First-principles data

CH₃C adsorbed on Pt(111), surface cell area 1.29 nm² by optB88-vdW//rev-vdW-DF2 → average formation energy per adsorbed species at 9.3 per square nanometre, relative to CH₄ and H₂ in the gas phase 1.80 eV, average formation energy per adsorbed species at 10.1 per square nanometre, relative to CH₄ and H₂ in the gas phase 1.95 eV, average formation energy per adsorbed species at 10.9 per square nanometre, relative to CH₄ and H₂ in the gas phase 2.11 eV
gaseous ReO3H, name: hydridotrioxorhenium by PBE0-D3(BJ)//ωB97X-D3(BJ) (remark: not checked against measurements) → IP_vert 12.33 eV, adiabatic ionization energy (AIE) including structural rearrangement of the cation 9.78 eV, vertical electron affinity 1.42 eV, adiabatic electron affinity (AEA) 1.71 eV, VDE (anion) 2.17 eV
gaseous GaC8H20Sb, the monomer of Ga3(C6H14Sb)3(Me)6 (C6H14Sb has SMILES C[CH](C)[Sb-][CH](C)C), from the crystal with space group P21/c, 4 formula units per primitive cell by rev-vdW-DF2 → permanent dipole moment 0.97 D
thermal Ir ALD on Ir(111) with (EtCp)Ir(CHD) as the precursor and O₂ as the co-reactant, doses: 10 Pa for 2 s then 100 Pa for 10 s, with 5 s purges, chd: 1,3-cyclohexadiene by a mean-field microkinetic model on rev-vdW-DF2 (worse than guessing on published processes) (remark: this model missed its lab check; the model has no sink for the precursor's carbon, so any that stays limits growth; etching; that may be false, as this functional puts deposition too far uphill; the outcome rests on a by-product's vapour pressure, which is very unsure; etching may be this functional's error) → net per-cycle Ir growth at 400 °C -5.2 atoms/nm²